Crystal	Space group	System	Method	Remark	CBM depth below vacuum [eV]
zinc sulphate	Cmcm	(111) facet, top layer a half layer of Zn, then O, from the bulk band edges	r2SCAN meta-GGA	-	3.7
copper iron sulfide	I4̄2d	(101) facet, top layer a half layer of S, then Fe, S and Cu, from the bulk band edges	HSE06 hybrid DFT	-	5.2
plutonium oxyfluoride	P4/nmm	(001) facet, top layer F, then Pu, from the bulk band edges	r2SCAN meta-GGA	-	3.5
(H₃O)Al(H₅O₂)F₅·2H₂O	Pc	(010) facet, top layer AlF₄, then 6 H, from the bulk band edges	HSE06 hybrid DFT	-	1.3
TaFeSr₂O₆	P2₁/c	(101̄) facet, top layer a half layer of O, then a half layer of O and O, from the bulk band edges	HSE06 hybrid DFT	-	3.7
Bi₂BaO₄	C2/m	(201) facet, top layer Bi, then O, from the bulk band edges	HSE06 hybrid DFT	-	1.3
Co(C₄H₆N₈)(N₃)₂	P1̄	(010) facet, top layer 2 N, then CH₂N (out of CH₂N₄) and N, from the bulk band edges	HSE06 hybrid DFT	-	2.7
sodium ditellurite	C2/c	(100) facet, top layer O, then NaO, from the bulk band edges	r2SCAN meta-GGA	-	2.3
Hf₂ON₂	I4/mmm	(101) facet, top layer N, then Hf, from the bulk band edges	HSE06 hybrid DFT	-	2.6
AgPdRhO4	Imma	(011) surface, ending in half a plane of Pd over Ag, from the bulk band edges	HSE06 hybrid DFT	-	3.9
CoFeO₅P	Pnma	(100) facet, top layer O, then Fe, from the bulk band edges	HSE06 hybrid DFT	-	5.6
OsNd₂NaO₆	P2₁/c	(001) facet, top layer a half layer of Nd, then O, O, O, NaOs, O, O, O, 2 Nd and O, from the bulk band edges	r2SCAN meta-GGA	4f levels left out	1.4